Computed values

Q: What does CAM-B3LYP give for Ca2MnI6 [No. 162] (at 2 GPa)?
A: The calculated band gap is 6.53 eV.

Task: estimate the N12-SX result for Ni2W2Si3Ge [No. 99].
Answer: calculated band gap 0.00 eV

Q: What does DSH give for BaSrBi4O12 [No. 12] (biaxially strained by +0.8% in the (001) plane)?
A: The calculated band gap is 3.76 eV.

Task: estimate the r²SCAN+D3(BJ) result for GaAlS3 [No. 36].
Answer: calculated band gap 2.93 eV

Q: What does HSE03 give for LuAg4 [I4/m]?
A: The calculated band gap is 0.00 eV.

Q: What does PBEsol+SOC give for MnFe2Al4 [R-3m] (at 5 GPa) (remark: doubtful)?
A: The calculated band gap is 0.00 eV.

Q: What does vdW-DF-C09 give for Sn4SeS3Te4 [No. 8]?
A: The calculated band gap is 0.00 eV.

Task: estimate the r2SCAN meta-GGA result for CaCuOS [No. 129].
Answer: calculated band gap 0.00 eV